{"compound": "m-phase Hf0.75Zr0.25O2 (P21/c) with a germanium content of 3.12% of all cations", "system": "zero stress, one Hf23Zr8GeO64 special quasirandom structure (SQS)", "method": "HSE06 on r2SCAN+rVV10 geometries", "remark": "not checked against measurements", "computed VBM–CBM gap (counting any defect levels) [eV]": 5.33}
{"compound": "extra O atom at an interstitial site near the amorphous HfO2/amorphous In2O3 interface", "system": "charge-dependent bonding (0: 3 Hf + 1 O, -2: 3 Hf), 3.4 Å within a-HfO2 from interface 2", "method": "HSE06 hybrid DFT", "remark": "one site in one model; its depth differs with its charge; this method missed its lab check", "U_eff (q = -1) [eV]": -0.67}
{"compound": "SiO2(101) (α-cristobalite, 4.9 F/nm²)", "system": "etch step (*O)2SiF2 + ClF3(g) → (*O)SiF3 + *OClF2 (ClF3 breaking the Si-O back bond; once the site has reacted with 1 HF), lateral cell size: 1.63 nm²", "method": "RPBE//r2SCAN+rVV10", "remark": "not checked against measurements", "reaction energy E_rxn of product formation at the best site located, referenced to infinitely separated reactants [eV]": 0.29}
{"compound": "c-Si", "system": "Zn–Na complex (Zn(Si)–Na(i)), charge 0, spin 1/2, about Cs symmetry, nucleus: Si with 4 Si at 2.33 to 2.35 Å, 3.86 Å from the atom with the most spin", "method": "PBEsol on HSE06 geometries", "remark": "probably depends on the cell's size; the isotropic part lacks core polarization", "A_iso(²⁹Si) [MHz]": -4.94, "axial spin-dipolar term b of the ²⁹Si A-tensor (A∥ = a_iso + 2b) [MHz]": -3.28}
{"compound": "initially bare wurtzite ZnO(10-10), then modified (O replaced by 2 F: 0.7 per nm²)", "system": "recoil ejection of Zn from the surface, kick along the outward normal to the Zn atom, which has 2 Zn-O and 2 Zn-F bonds to the surface and lies 1.36 Å below the highest atom, 1.34 nm² cell at 0 K, one trajectory after a recoil of 9.324 eV", "method": "r2SCAN molecular dynamics", "ΔE_pot(t = 117.8 fs) [eV]": 6.22, "ΔE_pot(t = 144.04 fs) [eV]": 6.94}
{"compound": "gaseous AlFI", "system": "name: fluoroiodoaluminium", "method": "binary-encounter-Bethe (BEB) theory on Hartree-Fock orbitals with an ωB97M-V threshold", "remark": "this method missed its lab check", "maximum total electron-impact ionization cross section [Å²]": 8.84}
{"compound": "MgO(100) with each replaced O exchanged for 2 F, 2.8 per nm², starting from the bare surface", "system": "recoil ejection of MgF from the surface, kick along the outward normal to the group MgF as a whole with ligands that it shared with its neighbours, which has 3 Mg-F and 1 F-Mg bonds to the surface and whose Mg is outermost, 1.41 nm² cell at 0 K, one trajectory after a recoil of 15.66 eV", "method": "r2SCAN molecular dynamics", "normal kinetic energy of MgF at 6.51 fs [eV]": 14.79, "normal kinetic energy of MgF at 13.23 fs [eV]": 12.92, "normal kinetic energy of MgF at 20.01 fs [eV]": 10.86, "normal kinetic energy of MgF at 26.69 fs [eV]": 9.09, "normal kinetic energy of MgF at 35.38 fs [eV]": 7.24, "normal kinetic energy of MgF at 44.93 fs [eV]": 5.64}
{"compound": "monoclinic ZrO2", "space_group": "P21/c", "system": "La on Zr's site next to N on O's site, charge 0, on the O site with 4 Zr at 2.15 to 2.27 Å, atom: O with 2 Zr at 1.99 to 2.10 Å and 1 La at 2.29 Å, 2.3 Å from the defect", "method": "HSE06 ΔSCF on r2SCAN geometries", "remark": "such values missed their lab check", "O 1s XPS chemical shift vs. the equivalent site in the defect-free crystal [eV]": -0.44, "O 1s XPS chemical shift vs. the mean of all oxygen sites in the defect-free crystal [eV]": -0.69}